[r2SCAN+rVV10 shifted to the HSE06 gap] C21H15F2NO (P21, No. 4): onset of direct absorption at 1 per μm = 3.97 eV, theoretical onset above band gap = 0.04 eV, onset of direct absorption at 10 per μm = 4.10 eV, direct absorption at 589 nm = 0.00 per μm, efficiency of an ideal solar cell 0.5 μm thick by direct absorption = 0.0 %
[r2SCAN shifted to the HSE06 gap] NaLiTeF6 (P42nm): onset of direct absorption at 1 per μm = 5.40 eV, theoretical onset above band gap = 0.01 eV, onset of direct absorption at 10 per μm = 5.40 eV, direct absorption at 589 nm = 0.00 per μm, efficiency of an ideal solar cell 0.5 μm thick by direct absorption = 0.0 %
[r2SCAN shifted to the HSE06 gap] EuKO8Se2 (P-1, No. 2): onset of direct absorption at 1 per μm = 3.14 eV, theoretical onset above band gap = 0.03 eV, onset of direct absorption at 10 per μm = 3.21 eV, direct absorption at 589 nm = 0.00 per μm, efficiency of an ideal solar cell 0.5 μm thick by direct absorption = 3.1 %
[r2SCAN+rVV10 shifted to the HSE06 gap] C4H11GaN2S2 (P21/c, No. 14): onset of direct absorption at 1 per μm = 5.08 eV, theoretical onset above band gap = 0.20 eV, onset of direct absorption at 10 per μm = 5.61 eV, direct absorption at 589 nm = 0.00 per μm, efficiency of an ideal solar cell 0.5 μm thick by direct absorption = 0.0 %
[r2SCAN+rVV10 shifted to the HSE06 gap] B2Br8NaTl (R-3, No. 148): onset of direct absorption at 1 per μm = 5.59 eV, theoretical onset above band gap = 0.06 eV, onset of direct absorption at 10 per μm = 5.68 eV, direct absorption at 589 nm = 0.00 per μm, efficiency of an ideal solar cell 0.5 μm thick by direct absorption = 0.0 %
[r2SCAN shifted to the HSE06 gap] Nd(IO3)3 (P21/c) (remark: 4f levels left out): onset of direct absorption at 1 per μm = 4.94 eV, theoretical onset above band gap = 0.03 eV, onset of direct absorption at 10 per μm = 5.18 eV, direct absorption at 589 nm = 0.00 per μm, efficiency of an ideal solar cell 0.5 μm thick by direct absorption = 0.0 %
[r2SCAN+rVV10 shifted to the HSE06 gap] K2S2Zn (Ibam, No. 72): onset of direct absorption at 1 per μm = 3.95 eV, theoretical onset above band gap = 0.04 eV, onset of direct absorption at 10 per μm = 4.75 eV, direct absorption at 589 nm = 0.00 per μm, efficiency of an ideal solar cell 0.5 μm thick by direct absorption = 0.1 %
[r2SCAN shifted to the HSE06 gap] α-bismuth oxide (P21/c, No. 14): onset of direct absorption at 1 per μm = 3.62 eV, theoretical onset above band gap = 0.26 eV, onset of direct absorption at 10 per μm = 3.85 eV, direct absorption at 589 nm = 0.00 per μm, efficiency of an ideal solar cell 0.5 μm thick by direct absorption = 0.8 %
[r2SCAN+rVV10 shifted to the HSE06 gap] C6H3Li2N3O7 (P21, No. 4): onset of direct absorption at 1 per μm = 4.48 eV, theoretical onset above band gap = 0.20 eV, onset of direct absorption at 10 per μm = 5.41 eV, direct absorption at 589 nm = 0.00 per μm, efficiency of an ideal solar cell 0.5 μm thick by direct absorption = 0.0 %
[r2SCAN shifted to the HSE06 gap] GdO9Ta3 (P21/m, No. 11): onset of direct absorption at 1 per μm = 5.06 eV, theoretical onset above band gap = 0.17 eV, onset of direct absorption at 10 per μm = 5.20 eV, direct absorption at 589 nm = 0.00 per μm, efficiency of an ideal solar cell 0.5 μm thick by direct absorption = 0.0 %
[r2SCAN shifted to the HSE06 gap] Sn(PO4)(OH) (P-1): onset of direct absorption at 1 per μm = 6.21 eV, theoretical onset above band gap = 0.94 eV, onset of direct absorption at 10 per μm = 6.84 eV, direct absorption at 589 nm = 0.00 per μm, efficiency of an ideal solar cell 0.5 μm thick by direct absorption = 0.0 %
[r2SCAN shifted to the HSE06 gap] Au3BaH6K (R3, No. 146): onset of direct absorption at 1 per μm = 3.19 eV, theoretical onset above band gap = 0.02 eV, onset of direct absorption at 10 per μm = 3.43 eV, direct absorption at 589 nm = 0.00 per μm, efficiency of an ideal solar cell 0.5 μm thick by direct absorption = 2.8 %